DFT results

With HISS, we obtain for Cd$_5$Ag (P$\bar{6}$m2) a calculated band gap of 0.00 eV.